Calculated properties

Formula & Space group & Case & Functional & Remark & Result \\
\hline
ordered CdS0.25Te0.25Se0.5 & Pc, monoclinic & - & PBEsol & - & ω_max(Γ) of the simulation cell 265.1 1/cm; formation energy referenced to the Pmn21 phases of Cd4SSe3 and Cd4STe3 4.884 meV/atom; directionally averaged hole effective mass (harmonic mean) 0.197 m_0 \\
Ba3SrNb2O9 & P-3m1, trigonal & (10-10)-plane biaxial strain: -1.5% & PBEsol & without LO-TO splitting & highest optical phonon frequency at Γ 833 1/cm \\
HfTi2O6 & Cm & - & PBEsol & - & formation energy per atom -3.18 eV atom⁻¹ \\
Ti2GaB3 & Imm2, orthorhombic & - & PET-OMat-S (machine-learned potential) & - & θD from the mean sound velocity 616.2 K \\
IrAg2Co3 & P2/m, monoclinic & - & PBEsol+SOC & - & net spin moment 0.99 μB/atom \\
MnAlSn & Pnma & - & r2SCAN & - & lowest q = 0 optical phonon frequency ν_opt (minus sign if imaginary) 101.2 1/cm \\
GaAl3BAs5 & R3m, rhombohedral & ε_biax = +1.5% in the (0001) plane, all other strains zero & r2SCAN & - & lowest q = 0 optical phonon frequency ν_opt (minus sign if imaginary) 51.39 1/cm \\
Co2RhNi3Zn6 & Immm, orthorhombic & - & r2SCAN & - & DOS within ~0.4 eV of EF 0.583 states/eV per atom \\
TiPt2S2Se4 & P3m1, trigonal & at 2 GPa & rVV10 & without LO-TO splitting & highest optical phonon frequency at Γ 310 1/cm \\
RbBiOTe & R3m, rhombohedral & - & MACE-MPA-0 (machine-learned potential) & - & V/N 27.6 Å³/atom \\
V2Mo3 & R-3m, rhombohedral & - & PBEsol & - & bulk resistivity × MFP, basal plane 7.289 10⁻¹⁶ Ω m²; ρλ figure of merit for c-axis transport 7.694 10⁻¹⁶ Ω m²; Voigt-Reuss-Hill Poisson ratio ν_VRH 0.330; longitudinal sound velocity vl (polycrystalline) 6.439 km/s; polycrystalline shear wave velocity 3.242 km/s; θD from the mean sound velocity 445.7 K \\
Mg6SO3Se2 & P1, triclinic & - & r2SCAN & - & V/N 17.3 Å³/atom \\
RbCa2Cl5 & Immm, orthorhombic & at 3 GPa & LDA & - & V/N 23.2 Å³/atom \\
BeCu2SnSeS3 & P1, triclinic & - & PBEsol+D3(BJ) & doubtful: it includes the strain energy of another functional's geometry & formation energy referenced to the I-4 phases of BeCu2SnSe4 and BeCu2SnS4 2.771 meV/atom \\
CuIn3Sb2S2 & P-4m2, tetragonal & - & r2SCAN & without LO-TO splitting & highest optical phonon frequency at Γ 267 1/cm \\
BiGaTe3 & Cmc2_1, orthorhombic & - & rVV10 & - & lowest q = 0 optical phonon frequency ν_opt (minus sign if imaginary) 15.48 1/cm \\